Simulation summary

| formula | symmetry | system | functional | remark | ΔEf [eV] |
|---|---|---|---|---|---|
| CrTi2ZrN4 | P4/mmm, #123 | neutral Zr-site vacancy, 32-site supercell, all Δμ = 0 relative to the elemental phases | r2SCAN | - | 4.14 |
| Mg2Ni3Si | R-3m, #166 | neutral Ni-on-Si antisite, 24-site supercell, all Δμ = 0 relative to the elemental phases | PET-OMat-S (machine-learned potential) | - | 1.50 |
| Ba2Cu2SSe2 | C2/m, #12 | neutral Se-on-S antisite, 28-site supercell, all Δμ = 0 relative to the elemental phases | r2SCAN+D4 | - | 0.61 |
| Mg2CdZnO4 | P4/mmm, #123 | neutral Mg-site vacancy (site 2 of 2), 32-site supercell, all Δμ = 0 relative to the elemental phases | LDA | doubtful: it includes the strain energy of another functional's geometry | 7.06 |